{"compound": "CdSn5Te6", "space_group": "C2/m", "system": "+1% (001) biaxial strain", "method": "DFT (PBEsol)", "strain energy [meV/atom]": 1.087, "average in-plane stress (σ_xx + σ_yy)/2 (tensile > 0) [GPa]": 0.586}
{"compound": "LaO3", "space_group": "Cmcm", "method": "SG4", "atomic volume [Å³ per atom]": 13.1}